Simulation summary

At the HSE06+D3(BJ) level, a dangling bond on twofold Hf-coordinated O with H added near the interface between amorphous HfO2 and a MoS2 monolayer (1.2 Å into the a-HfO2 from interface 2) (remark: one site in one model; a lower structure may be missing; not checked against measurements) shows a passivation reaction energy (exothermic negative), exchanging atoms with H2 gas molecules, Fermi level at mid-gap of monolayer MoS2 of -2.03 eV.
At the PBEsol on HSE06 geometries level, N(P)-S(P) in zincblende gallium monophosphide (charge 0, spin 1/2, about Cs symmetry, nucleus: Ga with 4 P at 2.36 to 2.37 Å, 7.33 Å from the atom with the most spin) (remark: this charge is never the stable one; rough, as it's sensitive to the k-mesh; the isotropic part lacks core polarization) shows a ⁶⁹Ga isotropic hyperfine coupling of 103 MHz and an anisotropic part (A∥ − a_iso)/2 of the ⁶⁹Ga hyperfine interaction of 2.11 MHz.
According to r2SCAN meta-GGA, an O atom (bonded to 1 In, 1 Ga and 2 Zn; 3.15 Å from the defect) at interstitial H (charge -1; as a hydroxyl; nearest metals In at 2.5 Å, In at 2.5 Å, Zn at 2.5 Å, In at 2.8 Å and In at 3.0 Å) in amorphous In-Ga-Zn-O (In:Ga:Zn = 4:1:1) (remark: not checked against measurements; a learned potential made the glass; metals trap two of the electrons, and in HSE06 such forms are almost never as stable as charge +1; includes a lasting rearrangement of the glass; without the cell's charged background, about 0.2 eV higher per unit of positive charge; with the core hole its sign may differ) has a ΔE_B(O 1s, initial state) with respect to the pristine-film O average of 0.72 eV and an initial-state oxygen 1s core-electron binding energy minus that of the same atom without the defect of 0.04 eV.
According to RPBE//r2SCAN+rVV10, a neutral S atom on Si's site in H/Si(001)-(2×1) with ε∥ = +1.5% (2.44 nm² surface cell) (remark: r2SCAN+rVV10 missed its lab check; includes a rearrangement of the surface; may include the trapping of the dopant's carrier) has a segregation energy from layer 9 to the surface layer, negative if favorable of -0.45 eV, an E_seg(9→2), negative = favourable of -0.20 eV, a layer-9-to-layer-3 segregation energy, inter-row position, negative values favour segregation of 0.10 eV and a segregation energy from layer 9 to layer 3 (beneath a dimer row), negative if favorable of -0.30 eV.
At the HSE06 on r2SCAN geometries level, an O atom (bonded to 3 In and 1 Ga; 3.12 Å from the defect) at an O vacancy holding one H (charge +1; as H on metal; the missing O was bonded to 4 In; nearest metals In at 2.0 Å, In at 2.3 Å, In at 2.4 Å, In at 2.5 Å and In at 3.3 Å) in amorphous In-Ga oxide (In:Ga = 2:1) (remark: such values missed their lab check; a learned potential made the glass; includes a lasting rearrangement of the glass; the sign means little, as η is near 1) shows a ¹⁷O quadrupolar coupling constant C_Q of -2.27 MHz.
At the LAK on r2SCAN geometries level, an O atom (bonded to 3 In and 1 Zn; 3.18 Å from the defect) at an O vacancy holding two H (charge 0; as two H on metals; the missing O was bonded to 1 In, 1 Ga and 1 Zn; nearest metals Ga at 1.8 Å, Zn at 1.9 Å, In at 2.2 Å, Ga at 3.2 Å and Ga at 3.5 Å) in amorphous In-Ga-Zn-O (In:Ga:Zn = 3:2:1) (remark: such values missed their lab check; a learned potential made the glass) shows a ¹⁷O quadrupolar coupling constant C_Q of 2.06 MHz.
According to r2SCAN meta-GGA, an O vacancy near the interface of amorphous Al2O3 on amorphous SiO2 (0.5 Å into the amorphous Al2O3 from interface 2) (remark: one site in one model; a metastable level in HSE06; includes a wider rearrangement of the stack; a lower structure may be missing; the same calculation in HSE06 missed its lab check) has a (+2/+1) charge transition level above the VBM of amorphous Al2O3 of 3.11 eV.
At the r2SCAN+rVV10 level, the reaction SiH2Cl2(g) + H* → SiH2Cl* + HCl(g) (exchange with a surface group; the molecule's Si atom gives one of its own H atoms to the leaving group, and takes the surface's) at a surface Si atom on H-covered 4H-SiC(11-20) (1.07 nm² cell) shows a length of the new Si-Si bond in the product of 2.37 Å and a newly formed Si–H bond distance in the final state of 1.48 angstrom.
According to harmonic transition-state theory on optB88-vdW//rev-vdW-DF2, H abstraction from HCOOH* to give COOH* and H* on Mo(321) bearing 1.2 PhEt per nm² (1.67 nm² cell, PhEt: ethylbenzene) (remark: the same calculation in rev-vdW-DF2 missed its lab check on clean surfaces' barriers) has a log10 k_f(200 °C) in s⁻¹ of 9.6, a log10 k_f(300 °C) in s⁻¹ of 10.1, a log10 k_f(400 °C) in s⁻¹ of 10.6 and a log10(k_rev/s⁻¹) at 300 °C, per site at unit coverages of 3.8.
According to DD-PBE0 on HSE06 geometries, Al(Ga)-Zn(Ga) in monoclinic gallium sesquioxide (charge 0, spin 1/2, on the Ga site with 4 O at a mean 1.84 Å and the Ga site with 6 O at a mean 2.00 Å, about C1 symmetry, nucleus: Ga with 4 O at 1.83 to 1.87 Å, 3.26 Å from the atom with the most spin) has a ⁶⁹Ga quadrupole coupling constant of 19.6 MHz and a N↑ − N↓ in the atom's Voronoi cell of -0.002 electrons.
According to r2SCAN+rVV10, C diffusion along the coincidence interface of Ir(111) with two sheets of graphene (13:16 surface unit cell match, twist angle 13.9°, graphene strain -0.5% and -0.5%) (remark: the same calculation in r2SCAN missed its lab check; an idealized interface) has a segregation energy, E_seg, with respect to the most stable bulk site in Ir (negative for attraction) of -2.25 eV.
At the r2SCAN meta-GGA level, v(O)-H(i) in hafnium zirconate (No. 7) (at an O site coordinated by 2 Hf and 2 Zr (mean distance 2.19 Å), magnetic moment 0 μB in charge state -1 and 1 μB in charge state -2, metastable configuration in charge state -2) (remark: one charge would lose its carrier to a band; this method missed its lab check) shows a (1−/2−) charge transition level above the VBM of 4.48 eV and a (1−/2−) charge transition level below the CBM of -0.01 eV.